| crystal | system | method | remark | result |
|---|---|---|---|---|
| amorphous In-Ga-Zn-O (In:Ga:Zn = 3:2:1) | O atom (bonded to 3 In and 1 Zn; 2.72 Å from the defect) at an O vacancy with one H 3.5 Å away (charge -1; as H on metal; the missing O was bonded to 1 Ga and 3 Zn; the metals nearest to the vacant site are Zn at 1.5 Å, Ga at 1.7 Å, Zn at 2.0 Å, In at 3.3 Å and Ga at 3.5 Å) | DFT-r2SCAN | such values missed their lab check; a learned potential made the glass; metals trap two of the electrons, and in HSE06 such forms are almost never as stable as charge +1 | ¹⁷O NMR quadrupolar coupling parameter C_Q -2.82 MHz; EFG asymmetry parameter η 0.69 |
| fluorinated (-111) face of monoclinic-phase HfO2 carrying 18.3 fluorine atoms per square nanometer | surface Hf atom (bonded to 4 F and 4 O; 2.3 Å below the adsorbate-free surface's top heavy atom) beside intact adsorbed N2H4, adsorbate coverage of 0.76 per nm² | r²SCAN ΔSCF on r²SCAN+rVV10 geometries | its lab check passed, but had no case like this; the surface is metastable, as it has a lower form; its calibration, in a metal, may not carry over; a bond of the surface opens; less sure for a transition metal in a compound | binding energy E_b of the hafnium 4f7/2 level with respect to the vacuum level of the surface without adsorbates (calibrated to one measured line) 24.75 eV |
| HfO2 in the tetragonal P42/nmc structure with Ho replacing 18.8% of the cations, charge-balanced by vacancies on 4.69% of the O sites | σ = 0, single SQS configuration, Hf26Ho6O61 | DFT (LDA) | not checked against measurements; the tetragonal cell is distorted, and is tetragonal only on average; nearer to cubic than to tetragonal | shortest axis of the pseudocubic unit cell 5.056 Å; middle pseudocubic lattice parameter 5.069 Å; pseudocubic long-axis length 5.082 Å |
| Si(111), with one OH on each top Si atom | removal of one surface atom as Si(g), 1.15 nm² cell | RPBE//r²SCAN+rVV10 | not checked against measurements; an upper bound | energy required for removal at the least strongly held site found, any ligands being taken from the surface 6.37 eV |
| arsenic-doped 2H-MoS2 (P63/mmc) at a doping level of 5.8×10²⁰ atoms/cm³ (1.56% S-site substitution) | bulk layered material, ordered neutral dopants, lattice constants fixed at pristine r2SCAN+rVV10 values, SOC neglected | r²SCAN on r²SCAN+rVV10 geometries | not checked against measurements | distance of E_F below the VB edge 0.296 eV; height of the conduction-band minimum (CBM) above the Fermi energy 1.284 eV |
| In-Zn-O in the amorphous phase (In:Zn at. ratio 1:1) | In atom (neighbours O at 2.04, 2.11, 2.12, 2.14 and 2.28 Å; nearest metal Zn at 3.04 Å; 2.24 Å from the defect) at an O vacancy with one H 2.7 Å away (charge 0; as H on metal; the missing O was bonded to 2 In and 1 Zn; the metals nearest to the vacant site are In at 1.7 Å, Zn at 2.1 Å, In at 2.2 Å, In at 3.1 Å and Zn at 3.7 Å) | LAK on r²SCAN geometries | not checked against measurements; a learned potential made the glass; the isotropic part lacks core polarization; this form is never the stable one in HSE06 | a_iso(¹¹⁵In) -27.8 MHz; A_min(¹¹⁵In) (hyperfine principal value of smallest magnitude) -14.6 MHz; A_mid(¹¹⁵In) (hyperfine principal value of intermediate magnitude) -33.7 MHz; principal ¹¹⁵In hyperfine coupling constant of greatest magnitude -35.0 MHz |
| hydroxylated α-cristobalite SiO2(101) (single silanols, 4.9 OH/nm²) | reaction O-Si(SiCl3)Cl(OH)* + H2O → O-Si(SiCl3)(OH)2* + HCl (co-reactant's ligand exchange; following O-H* + Si2Cl6 → O-Si(SiCl3)Cl2* + HCl and then O-Si(SiCl3)Cl2* + H2O → O-Si(SiCl3)Cl(OH)* + HCl; the grafted Si is bonded to one O of the surface; SiCl3 = trichlorosilyl), periodic cell with a 1.63 nm² cross section | transition-state theory on HSE06-D3(BJ)//r²SCAN+rVV10 with a ωB97M-V cluster correction | r2SCAN+rVV10 missed its lab check on barriers; a higher saddle may lie on the way; a lower path may exist | log10(r/s⁻¹) per free site from the gas at 1 Torr and 100 °C -6.7; log10(r/s⁻¹) per free site from the gas at 1 Torr and 200 °C -5.1; log10(r/s⁻¹) per free site from the gas at 1 Torr and 300 °C -4.1; log10(r/s⁻¹) per free site from the gas at 1 Torr and 400 °C -3.4; lg(k/s⁻¹) for passage over the barrier from the adsorbed state at 100 °C -5.2; lg(k/s⁻¹) for passage over the barrier from the adsorbed state at 200 °C -1.7 |
| γ-InSe:P (R3m) with 3.12% of Se replaced by P (5.3 × 10^20 cm^-3) | bulk layered crystal, periodic array of neutral dopants, site beside 3 In (in its layer's lower half, along z), at the undoped r2SCAN+rVV10 lattice, site symmetry 3m | r²SCAN on r²SCAN+rVV10 geometries | not checked against measurements; another form is close in energy, and other methods may prefer it | Δ(E_V − E_F) due to SOC for the undoped host with rigid bands at the same hole concentration p 0.013 eV |
| bond-breaking step CH3CH2I* → CH3CHI* + hydrogen adatom on molybdenum (110) with a preadsorbed CO density of 10.7 nm⁻² | simulation cell of 1.12 nm² in the surface plane | optB88-vdW//rev-vdW-DF2 | the same calculation in rev-vdW-DF2 missed its lab check on clean surfaces' barriers; the layer rearranges into a higher form than its reference, and a lower one may exist; an adsorbed state may be short-lived | E_TS − E(separately adsorbed products) 0.67 eV |
| splitting of surface-bound NiCl2 into surface-bound NiCl and Cl on the Al/Ni-terminated (110) face of NiAl already carrying 3.2 CH3CH(CH2)CH3 adsorbates per square nanometer | simulation cell of 0.94 nm² in the surface plane | r²SCAN+rVV10//rev-vdW-DF2 | this method puts whole depositions too far uphill; it may split as it lands | surface reaction energy ΔE, each adsorbate in its own cell -0.27 eV |
| cubic ZnS (F-43m) doped with Cl on 6.25% of the S sites (1.6×10²¹ cm⁻³) | neutral dopants arranged periodically, fixed undoped r2SCAN cell, without spin-orbit interaction | HSE06 on r²SCAN geometries | not checked against measurements; the sampled k-points may miss some valleys | E_F − E_C (undoped host with the same number of electrons in jellium) 1.279 eV |
| rutile TiO2, clean (110) surface | ordered monolayer of the carboxylic acid C12H25NO2 (R-COOH → RCOO* + H*, R = 11-aminoundecyl, H* on a surface anion), packing density 3.49 molecules/nm², 2 per supercell | optB88-vdW on rev-vdW-DF2 geometries | this kind of calculation missed its lab check; sensitive to the slab's thickness; such changes were mostly too negative; protons moved, so the layer isn't quite the equation's product | ΔΦ (vacuum level shift, no band bending) -2.48 eV |